Calculated properties

We ran r²SCAN on CaAl4(100) (space group I4/mmm, #139) (slab thickness = 8.6 Å) and found that its E_vac − EF is 3.94 eV.
When Sn substituting for Si (next to 1 C) in GeSi6C (space group Amm2) (1 in 24) is calculated with PET-OMAD-S (machine-learned potential), the substitution energy E_sub is 0.79 eV.
We ran PBEsol+DMFT on Mn12Co12WGe11 (space group P-62m, #189) and found that its long-time d-shell moment in the paramagnet (maximum over sites) is 2.787 Bohr magnetons and its largest instantaneous d-shell magnetic moment is 3.120 Bohr magnetons.
We ran LDA on P substituting for S (site 3 of 3) in a sheet of Zr4S7Se (1 in 21) (remark: doubtful) and found that its E_vac − EF is 6.61 eV.
When ZrSnO4 (space group Pmma, #51) is calculated with MACE-MPA-0 (machine-learned potential), the volume per atom is 13.0 Å^3/atom.
We ran r2SCAN+D3(BJ)-ATM on a neutral Al vacancy in GaAl2As2Sb (space group Imm2) (30-atom cell, from the pure elements) and found that its defect formation enthalpy ΔHf is 3.89 eV.
When Si substituting for Ga in In2GaP2As (space group I-4m2) (1 in 5) is calculated with PBEsol, the substitution energy E_sub is 1.17 eV.
When the (11-20) surface of BaSrSbI (space group R3m) (4.9 Å film) is calculated with MS1, the ionization energy is 3.61 eV.